DFT results

Within PBEsol, β-NaS is found to have a lowest ω_opt(Γ) (< 0 if imaginary) of 64.67 cm^-1.
Within PBEsol, Rb2PbCdCl6 in P4/mmm is found to have a lowest ω_opt(Γ) (< 0 if imaginary) of -51.82 cm^-1.
Ba2NbTiO6 in P4/mmm was studied in MACE-MPA-0 (machine-learned potential), where its lowest ω_opt(Γ) (< 0 if imaginary) equals -99.04 cm^-1.
Within vdW-DF-C09, D022 TaAl3 in I4/mmm (-1% uniaxial strain along [001]) is found to have a lowest ω_opt(Γ) (< 0 if imaginary) of 164.0 cm^-1.
TaNbN in P4/nmm was studied in PBEsol, where its lowest ω_opt(Γ) (< 0 if imaginary) equals 100.0 cm^-1.
Ni4TiSiO8 in F-43m was studied in rigid-ion Morse (force field), where its lowest ω_opt(Γ) (< 0 if imaginary) equals 150.6 cm^-1.
Within PET-OMAD-S (machine-learned potential), Al2Ru in Fm-3m is found to have a lowest ω_opt(Γ) (< 0 if imaginary) of 277.0 cm^-1.
Within SevenNet-l3i5 (machine-learned potential), Ag4PdCoSn2 in Pm is found to have a lowest ω_opt(Γ) (< 0 if imaginary) of 49.76 cm^-1.